DFT results

## AuBi2 (Fm-3m)
DFT-PBE results
elastic constant C44: 3.19 GPa
Poisson's ratio (Hill average): 0.451
longitudinal speed of sound in a polycrystal: 2.523 km/s
transverse speed of sound in a polycrystal: 0.752 km/s
elastic Debye temperature: 82.51 K

## Zr₅CuPb₃ (#193), P = 0.5 GPa
MACE-MPA-0 (machine-learned potential) results
remark: without LO-TO splitting
highest zone-center phonon frequency: 204 cm-1

## Mg₅Se₄Te (#119)
PET-MAD-S 1.6 (machine-learned potential) results
bulk modulus: 45 GPa

## NbPtS₄ (#10)
PBE+D3(BJ) results
volume: 18.9 Å³/atom

## SrPbTi2O6 (Fm-3m), -0.75% uniaxial strain along [111]
PET-OMAD-S (machine-learned potential) results
volume: 11.9 Å³/atom

## BeHg₂ (#38)
DFT-PBE results
volume: 22.1 Å³/atom

## TaNb₅C₆ (#187), in the TaNb₅N₆ lattice
DFT-r2SCAN results
density of states within about 0.4 eV of the Fermi level: 0.676 states/eV per atom

## TlGaTe₂, ultrathin sheet
DFT-PBEsol results
remark: without LO-TO splitting
highest zone-center phonon frequency: 234 cm-1

## WMoTe4 (P-3m1)
r²SCAN+rVV10 results
computed band gap: 0.82 eV

## MgSn₂O₄ (#160)
DFT-r2SCAN results
remark: doubtful: it includes the strain energy of another functional's geometry
formation energy: -1.80 eV/atom

## WC-type CrC
PW91 results
density of states within about 0.2 eV of the Fermi level: 0.331 states/eV per atom
mean Fermi velocity: 3.595 10⁵ m/s

## GaAlSe₃ (#8)
SevenNet-0+D3(BJ) (machine-learned potential) results
lowest optical phonon at the zone centre (negative if imaginary): 50.86 cm⁻¹

## CaSn₃Se₂S₂ (#123), biaxial ε_∥ = +2%, (001) plane
DFT-PBEsol results
computed band gap: 0.00 eV

## Pb₂ZrRuO₆ (#123)
DFT (LDA) results
formation energy: -2.02 eV/atom

## wurtzite MgTe
DFT-PBE results
remark: without LO-TO splitting
highest zone-center phonon frequency: 255 cm-1

## Mg₂MnIr₅B₂ (#127)
DFT-PBE results
largest spin moment on one atom: 2.920 μB

## Tl2ClBr (P4/mmm)
DFT (LDA) results
formation energy: -0.97 eV/atom

## Co₂B (#140)
DFT (LDA) results
lattice constant a: 4.870 Å
lattice constant c: 4.112 Å
density: 8.765 g/cm³
mean distance to the nearest neighbour: 2.078 Å
shortest distance from Co to its first shell of neighbours: 2.089 Å
longest distance from Co to its first shell of neighbours: 2.610 Å
measured: a = 5.006, c = 4.212 Å (tetragonal), density 8.05 g/cm³ (tetragonal)

## MgSnO₃ (#99)
B3LYP results
computed smallest direct gap: 3.206 eV

## Bi₂AlFeO₆ (#146), +1.5% [0001] uniaxial strain
DFT-PBEsol results
remark: not the ground state
lattice constant a: 5.462 Å
lattice constant c: 13.76 Å
density: 8.362 g/cm³
mean distance to the nearest neighbour: 1.993 Å
shortest distance from Bi to its first shell of neighbours: 2.294 Å
longest distance from Bi to its first shell of neighbours: 2.472 Å

## LaBiScAlO₆ (#85)
DFT-PBEsol results
volume: 11.8 Å³/atom

## CdPbSe2 (P3m1)
PET-OMat-S (machine-learned potential) results
lowest optical phonon at the zone centre (negative if imaginary): 20.83 cm⁻¹

## MgCd2Zn5Te8 (P3m1)
DFT-PBE results
computed smallest direct gap: 0.881 eV

## ZrHf₂NbN₄ (#65), +2.4% [010] uniaxial strain
DFT-PBE results
density of states within about 0.2 eV of the Fermi level: 0.369 states/eV per atom
energy relative to the unstrained cell: 10.22 meV/atom
uniaxial stress, positive in tension: 11.50 GPa

## SnPbSSe, ultrathin sheet, strained +1.5% along both in-plane axes
GLLB-SC results
computed smallest direct gap: 2.425 eV

## AgAl (#187), +1.6% [0001] uniaxial strain
DFT-PBE results
density of states within about 0.2 eV of the Fermi level: 0.265 states/eV per atom
mean Fermi velocity: 9.876 10⁵ m/s
uniaxial stress, positive in tension: 2.020 GPa

## MgCd₂ZnO₄ (#6)
DFT-PBEsol results
lattice constant a: 5.275 Å
lattice constant b: 3.409 Å
lattice constant c: 6.130 Å
density: 5.702 g/cm³
mean distance to the nearest neighbour: 2.023 Å
β of the conventional cell: 90.04 °

## VMoBr₆ (#162)
vdW-DF-cx results
volume: 27.5 Å³/atom

## CuCo2 (P-3m1)
DFT-PBE results
net magnetic moment: 1.09 μB/atom

## AlB3N4 (P-6m2)
MACE-MPA-0 (machine-learned potential) results
remark: doubtful: it includes the strain energy of another functional's geometry
formation energy: -0.64 eV/atom

## Cu₂InGaO₄ (#58), biaxial ε_∥ = +1%, (100) plane
DFT-PBE results
mean electron effective mass: 0.44 m_e

## Nb₃Pt₃SnGeSi₂ (#6)
PET-OMat-S (machine-learned potential) results
remark: doubtful: it relaxed to a cell whose proportions differ from the given one's by over 8%
shear modulus (Hill average): 47.57 GPa
Young's modulus (Hill average): 128.2 GPa
Poisson's ratio (Hill average): 0.348
longitudinal speed of sound in a polycrystal: 4.393 km/s
transverse speed of sound in a polycrystal: 2.123 km/s
elastic Debye temperature: 273.7 K